Ti₂PtAl₃ (Cmmm) / DFT-PBEsol / calculated band gap 0.0 eV